DFT results

At the r2SCAN level, Cs3Cu2Br9 (R-3c) shows a theoretical density of 4.39 g/cm^3, a formation energy ΔEcp relative to the most competing phases of 58 meV atom⁻¹ and an E_coh per atom of 2.61 eV per atom.